DFT results

iridium thermal ALD on the Ir(111) surface by alternating IrCl3 and SiH(CH3)3 pulses, doses: 10 Pa for 2 s then 100 Pa for 10 s, with 5 s purges / a mean-field microkinetic model on optB88-vdW//rev-vdW-DF2 (worse than guessing on published processes) (remark: this model missed its lab check; no growth of Ir, with solid C favoured; that may be false, as this functional puts deposition too far uphill; not yet steady) / net Ir growth per cycle (400 °C) 0.011 atoms/nm²
thermal ALD of IrSi on Si-terminated IrSi(011) (axes b < a < c) from IrCp(CO)2, then SiHCl3, then H2, doses: 10 Pa for 2 s then 100 Pa for 10 s then 100 Pa for 10 s, with 5 s purges / a mean-field microkinetic model on optB88-vdW//rev-vdW-DF2 (worse than guessing on published processes) (remark: this model missed its lab check; growth from the precursor alone may be false; the precursor already loosens a ligand as it lands; the model has no sink for the precursor's carbon, so any that stays limits growth; some by-products' volatility is assumed; no growth of IrSi; that may be false, as this functional puts deposition too far uphill; not yet steady) / net Ir growth per cycle (200 °C) 0.00 atoms/nm² / net Si growth per cycle (200 °C) 0.018 atoms/nm²